Calculated properties

Ag<sub>3</sub>Sn<sub>2</sub>Ge<sub>3</sub>P<sub>6</sub> (I-43m), selenium incorporated on the phosphorus sublattice, in the growth that favours it most by r2SCAN with HSE06 band edges (remark: further charges may be stable) => defect formation energy of the +1 charge state for E<sub>F</sub> at the valence band edge 0.99 eV, defect formation energy of the -1 charge state for E<sub>F</sub> at the valence band edge 1.87 eV
monoclinic lanthanum orthoborate, vacancy on the lanthanum sublattice, in the growth that favours it most by r2SCAN with HSE06 band edges (remark: further charges may be stable) => E<sub>form</sub> (E<sub>F</sub> at midgap) 0.68 eV
BaHgSe2 (Pmc21), Mn on Hg's site, site 2b at 0.5 0.14 0.51 by hybrid DFT (HSE06) => (1+/0) CTL above the VBM 0.07 eV, (1+/0) CTL below the CBM 1.49 eV
Ag<sub>2</sub>CdSiSe<sub>2</sub>S<sub>2</sub> (C2), indium incorporated on the cadmium sublattice, in the growth that favours it most by r2SCAN with HSE06 band edges => defect formation energy of the +1 charge state for E<sub>F</sub> at the valence band edge -0.37 eV, defect formation energy of the -1 charge state for E<sub>F</sub> at the valence band edge 2.61 eV
LaFeRhGe<sub>2</sub> (lanthanum iron rhodium germanide) (I-4m2), (001) surface plane, terminated by half a layer of La, with Ge beneath by DFT (r2SCAN) => surface energy 1.3 J/m2
wurtzite beryllium monoxide, vacancy-mediated oxygen self-diffusion, q = +2 by CCSD(T) embedded in RPA+ (remark: not checked against measurements) => single-hop diffusion barrier at the second-shortest hop distance of 2.69 Å 2.51 eV
gallium monophosphide, interstitial tantalum diffusion, q = +2, unpaired electrons: 3 by RPA+ on r2SCAN's orbitals (remark: If the spin changes on the way, to 1 unpaired electrons, the barrier in r2SCAN could be as low as 1.89 eV; If the spin changes on the way, to 1 unpaired electrons, the barrier in HSE06 could be as low as 2.06 eV) => migration energy E<sub>m</sub> for 3D transport 2.29 eV
ZrNb<sub>5</sub> intermetallic (Cmmm), (010) surface plane, ZrNb-terminated, with 2 Nb beneath by DFT (r2SCAN) => WF 3.4 eV
CaZnO<sub>2</sub> (calcium zinc oxide) (Pna2<sub>1</sub>), interstitial calcium, in the growth that favours it most by r2SCAN with HSE06 band edges (remark: further charges may be stable) => defect formation energy of the +2 charge state for E<sub>F</sub> at the valence band edge -2.23 eV
carbon (Fd-3m), substitutional tin atom next to a monovacancy by hybrid DFT (HSE06) => (2+/1+) CTL above the VBM 0.02 eV, (2+/1+) CTL below the CBM 5.29 eV, (1+/0) CTL above the VBM 0.68 eV, (1+/0) CTL below the CBM 4.63 eV, (0/1-) CTL above the VBM 2.28 eV, (0/1-) CTL below the CBM 3.03 eV
ThCr2Si2-type SrRh<sub>2</sub>As<sub>2</sub>, (001) surface plane, terminated by half a layer of Sr, with As beneath by DFT (r2SCAN) => WF 1.6 eV
Cd4TeSe3 (R3m), F on Se's site, site 3a at 0 0 0.06 by hybrid DFT (HSE06) => (1+/0) CTL above the VBM 0.90 eV, (1+/0) CTL below the CBM 0.01 eV
BaNbVO<sub>6</sub> (barium niobium vanadium oxide) (P3), (10-10) surface plane, terminated by half a layer of BaO<sub>2</sub>, with Nb beneath, from the bulk band edges by DFT (r2SCAN) => ionization energy 6.7 eV
HfS2 (P21/m), (001) surface, ending in S over Hf by DFT (r2SCAN) => shift of the outer S atoms toward the vacuum, relative to the slab midplane 0.16 Å
Ba2MgGe2O7 (P-421m), interstitial H by r2SCAN with HSE06 band edges => (1+/1-) CTL above the VBM 3.90 eV, (1+/1-) CTL below the CBM 1.62 eV
calcium dioxide (Pna2<sub>1</sub>), (100) surface plane, O-terminated, with Ca beneath by DFT (r2SCAN) => surface energy 1.3 J/m2